crystal & space group & functional & N(E) within ~0.4 eV of E$_F$ [states/eV per atom] \\
\hline
Zn$_3$CuO$_4$ & Pm$\bar{3}$m, cubic & vdW-DF3-opt1 & 0.184 \\